formula & symmetry & theory & volume [Å³ per atom] \\
\hline
Li8Mg4Hg3ZnP8 & Pm & r2SCAN meta-GGA & 17.7 \\